Simulation summary

formula & space group & case & functional & result \\
\hline
LiCaAlN2 & No. 14 & at 300 K & r²SCAN & cubic-to-harmonic force ratio in percent at classical thermal displacements 14; percentage contribution of four-phonon processes to the scattering of heat-carrying phonons 7; tunnelling contribution as a percentage of thermal conductivity 5 \\
PdSiSe3 & C2/m & at 300 K & r²SCAN+rVV10 & cubic-to-harmonic force ratio in percent at classical thermal displacements 17; percentage contribution of four-phonon processes to the scattering of heat-carrying phonons 13; tunnelling contribution as a percentage of thermal conductivity 1 \\
GaSiAsSe & No. 156 & at 600 K & r²SCAN+rVV10 & cubic-to-harmonic force ratio in percent at classical thermal displacements 22; percentage contribution of four-phonon processes to the scattering of heat-carrying phonons 15; tunnelling contribution as a percentage of thermal conductivity 0.00 \\
SrTiSi3O9 & No. 188 & at 300 K & r²SCAN & cubic-to-harmonic force ratio in percent at classical thermal displacements 13; percentage contribution of four-phonon processes to the scattering of heat-carrying phonons 8; tunnelling contribution as a percentage of thermal conductivity 19 \\
ScCrS3 & No. 148 & at 600 K & r²SCAN & cubic-to-harmonic force ratio in percent at classical thermal displacements 24; percentage contribution of four-phonon processes to the scattering of heat-carrying phonons 8; tunnelling contribution as a percentage of thermal conductivity 8 \\
CdI2-type HfSe2 & - & at 300 K & r²SCAN+rVV10 & cubic-to-harmonic force ratio in percent at classical thermal displacements 17; percentage contribution of four-phonon processes to the scattering of heat-carrying phonons 6; tunnelling contribution as a percentage of thermal conductivity 1 \\
BaSrTi2N4 & No. 99 & at 600 K & r²SCAN & cubic-to-harmonic force ratio in percent at classical thermal displacements 19; percentage contribution of four-phonon processes to the scattering of heat-carrying phonons 13; tunnelling contribution as a percentage of thermal conductivity 10 \\
Cd3Se2S & No. 9 & at 300 K & r²SCAN+rVV10 & cubic-to-harmonic force ratio in percent at classical thermal displacements 24; percentage contribution of four-phonon processes to the scattering of heat-carrying phonons 39 \\
NiRhAsO6 & No. 163 & at 600 K & r²SCAN+U & cubic-to-harmonic force ratio in percent at classical thermal displacements 18; percentage contribution of four-phonon processes to the scattering of heat-carrying phonons 8; tunnelling contribution as a percentage of thermal conductivity 7 \\
Li2O & No. 136 & at 600 K & r²SCAN & cubic-to-harmonic force ratio in percent at classical thermal displacements 28; percentage contribution of four-phonon processes to the scattering of heat-carrying phonons 14; tunnelling contribution as a percentage of thermal conductivity 9 \\
SrRhRuO6 & P312 & at 600 K & r²SCAN & cubic-to-harmonic force ratio in percent at classical thermal displacements 24; percentage contribution of four-phonon processes to the scattering of heat-carrying phonons 12; tunnelling contribution as a percentage of thermal conductivity 15 \\
double perovskite Ba2MnMoO6 & Fm-3m & at 600 K & r²SCAN+U & cubic-to-harmonic force ratio in percent at classical thermal displacements 24; percentage contribution of four-phonon processes to the scattering of heat-carrying phonons 22; tunnelling contribution as a percentage of thermal conductivity 27 \\
hexagonal La2O2S & P-3m1 & at 300 K & r²SCAN & cubic-to-harmonic force ratio in percent at classical thermal displacements 14; percentage contribution of four-phonon processes to the scattering of heat-carrying phonons 4; tunnelling contribution as a percentage of thermal conductivity 1 \\
RbPt(SO4)2 & P-1 & at 300 K & r²SCAN & cubic-to-harmonic force ratio in percent at classical thermal displacements 14; percentage contribution of four-phonon processes to the scattering of heat-carrying phonons 18; tunnelling contribution as a percentage of thermal conductivity 11 \\
MnGa2TeSe3 & No. 1 & at 600 K & r²SCAN+rVV10 & cubic-to-harmonic force ratio in percent at classical thermal displacements 27; percentage contribution of four-phonon processes to the scattering of heat-carrying phonons 16; tunnelling contribution as a percentage of thermal conductivity 4 \\
Ba2MnSe3 & No. 62 & at 600 K & r²SCAN+rVV10 & cubic-to-harmonic force ratio in percent at classical thermal displacements 30; percentage contribution of four-phonon processes to the scattering of heat-carrying phonons 12; tunnelling contribution as a percentage of thermal conductivity 18 \\
Ti2V4O9 & No. 165 & at 300 K & r²SCAN+U & cubic-to-harmonic force ratio in percent at classical thermal displacements 16; percentage contribution of four-phonon processes to the scattering of heat-carrying phonons 3; tunnelling contribution as a percentage of thermal conductivity 4 \\
Sr2CaPtO6 & No. 14 & at 600 K & r²SCAN & cubic-to-harmonic force ratio in percent at classical thermal displacements 22; percentage contribution of four-phonon processes to the scattering of heat-carrying phonons 17; tunnelling contribution as a percentage of thermal conductivity 30 \\
NbP & No. 109 & at 600 K & r²SCAN & cubic-to-harmonic force ratio in percent at classical thermal displacements 18; percentage contribution of four-phonon processes to the scattering of heat-carrying phonons 4; tunnelling contribution as a percentage of thermal conductivity 1 \\
schafarzikite-type NiSb2O4 & - & at 300 K & r²SCAN+U & cubic-to-harmonic force ratio in percent at classical thermal displacements 16; percentage contribution of four-phonon processes to the scattering of heat-carrying phonons 24; tunnelling contribution as a percentage of thermal conductivity 10 \\
Li2TeO3 & No. 15 & at 600 K & r²SCAN+rVV10 & cubic-to-harmonic force ratio in percent at classical thermal displacements 27; percentage contribution of four-phonon processes to the scattering of heat-carrying phonons 16; tunnelling contribution as a percentage of thermal conductivity 16 \\
MgB2C2 & No. 64 & at 300 K & r²SCAN & cubic-to-harmonic force ratio in percent at classical thermal displacements 10; percentage contribution of four-phonon processes to the scattering of heat-carrying phonons 3; tunnelling contribution as a percentage of thermal conductivity 7 \\
PdTiF6 & R-3 & at 600 K & r²SCAN & cubic-to-harmonic force ratio in percent at classical thermal displacements 29; percentage contribution of four-phonon processes to the scattering of heat-carrying phonons 31; tunnelling contribution as a percentage of thermal conductivity 21 \\
ScTaO4 & No. 30 & at 600 K & r²SCAN & cubic-to-harmonic force ratio in percent at classical thermal displacements 19; percentage contribution of four-phonon processes to the scattering of heat-carrying phonons 6; tunnelling contribution as a percentage of thermal conductivity 15 \\
2H-CuAlO2 & P63/mmc & at 300 K & r²SCAN & cubic-to-harmonic force ratio in percent at classical thermal displacements 14; percentage contribution of four-phonon processes to the scattering of heat-carrying phonons 7; tunnelling contribution as a percentage of thermal conductivity 0.00 \\
MgAl2SiN4 & No. 121 & at 300 K & r²SCAN & cubic-to-harmonic force ratio in percent at classical thermal displacements 12; percentage contribution of four-phonon processes to the scattering of heat-carrying phonons 2; tunnelling contribution as a percentage of thermal conductivity 0.00 \\
KGe3As3 & No. 62 & at 300 K & r²SCAN+rVV10 & cubic-to-harmonic force ratio in percent at classical thermal displacements 16; percentage contribution of four-phonon processes to the scattering of heat-carrying phonons 10; tunnelling contribution as a percentage of thermal conductivity 4 \\
CeCdAsO & P4/nmm & at 300 K & r²SCAN & cubic-to-harmonic force ratio in percent at classical thermal displacements 18; percentage contribution of four-phonon processes to the scattering of heat-carrying phonons 13; tunnelling contribution as a percentage of thermal conductivity 7 \\
Ag2As2Se5 & No. 12 & at 300 K & r²SCAN+rVV10 & cubic-to-harmonic force ratio in percent at classical thermal displacements 21; percentage contribution of four-phonon processes to the scattering of heat-carrying phonons 16; tunnelling contribution as a percentage of thermal conductivity 18 \\
SrMoSbO6 & No. 163 & at 300 K & r²SCAN+U & cubic-to-harmonic force ratio in percent at classical thermal displacements 15; percentage contribution of four-phonon processes to the scattering of heat-carrying phonons 4; tunnelling contribution as a percentage of thermal conductivity 11 \\
CsIO3 & No. 31 & at 300 K & r²SCAN & cubic-to-harmonic force ratio in percent at classical thermal displacements 19; percentage contribution of four-phonon processes to the scattering of heat-carrying phonons 17; tunnelling contribution as a percentage of thermal conductivity 15 \\
MgZnGeO4 & No. 91 & at 600 K & r²SCAN & cubic-to-harmonic force ratio in percent at classical thermal displacements 20; percentage contribution of four-phonon processes to the scattering of heat-carrying phonons 6; tunnelling contribution as a percentage of thermal conductivity 11 \\